Simulation summary

* amorphous Mo57N24Zn19: r²SCAN (remark: a learned potential made the glass) volumetric mass density 8.695 g/cc, average coordination number Z 10.46, bond length (mean) 2.676 angstrom, formation energy per atom -0.025 eV/atom
* amorphous Al29.4Mg10.1Y2.5O58: r2SCAN+rVV10 (remark: a learned potential made the glass) amorphous limit of thermal conductivity (Cahill–Pohl) at 300 K 1.4 W/(m·K), Cahill–Pohl κ_min in the high-temperature limit 1.8 W/(m·K), longitudinal sound speed cL 7.44 km/s, vT 4.20 km/s
* amorphous PTe9: r2SCAN+rVV10 (remark: a learned potential made the glass) volumetric mass density 5.577 g/cc, modulus of elasticity 20.179 GPa, average coordination number Z 2.343, bond length (mean) 2.780 angstrom, formation energy per atom 0.142 eV/atom
* amorphous Si18.5Ge9.1Sr8.7O63.8: r2SCAN+rVV10 (remark: a learned potential made the glass) cv (harmonic, 100 K) 0.237 kJ/(kg K), cv (harmonic, 150 K) 0.347 kJ/(kg K), cv (harmonic, 200 K) 0.434 kJ/(kg K), cv (harmonic, 250 K) 0.504 kJ/(kg K), cv (harmonic, 300 K) 0.561 kJ/(kg K), cv (harmonic, 400 K) 0.644 kJ/(kg K)
* amorphous germanium-arsenic-tellurium-selenium (41 at.% Ge, 21 at.% As, 22 at.% Te and 16 at.% Se): r2SCAN+rVV10 (remark: a learned potential made the glass) cv (harmonic, 500 K) 0.284 kJ/(kg K), cv (harmonic, 600 K) 0.286 kJ/(kg K)
* amorphous MgAl2O4, interstitial Ag, mean over sites: HSE06 (remark: this method failed its lab check; a learned potential made the glass) E(+2/+1) - E_VBM 0.29 eV, E_CBM - E(+2/+1) 4.88 eV, E(+1/0) - E_VBM 4.20 eV, E_CBM - E(+1/0) 0.97 eV, E(0/-1) - E_VBM 3.99 eV, E_CBM - E(0/-1) 1.19 eV
* amorphous IZO (In:Zn = 75:25): r2SCAN+rVV10 (remark: a learned potential made the glass) clamped-ion relative permittivity 4.54, static permittivity εs 15.8
* amorphous Si19.9Hf10.8Al9.2O30.1N30.1: r2SCAN+rVV10 (remark: a learned potential made the glass; this method failed its lab check; its conductivities tend to be low) thermal conductivity (Allen-Feldman, 100 K) 0.336 W/(m·K), thermal conductivity (Allen-Feldman, 150 K) 0.503 W/(m·K), thermal conductivity (Allen-Feldman, 200 K) 0.635 W/(m·K), thermal conductivity (Allen-Feldman, 250 K) 0.736 W/(m·K), thermal conductivity (Allen-Feldman, 400 K) 0.920 W/(m·K), thermal conductivity (Allen-Feldman, 500 K) 0.985 W/(m·K)